{"compound": "Al2BeC2(110)", "space_group": "I-42d", "method": "DFT (r2SCAN)", "surface energy σ [J/m2]": 2.13}